Within r²SCAN+U+rVV10, K2NaCrCl6 (Fm-3m) is found to have a density of 2.45 g/cm³ and an energy above competing phases of 9 meV/atom.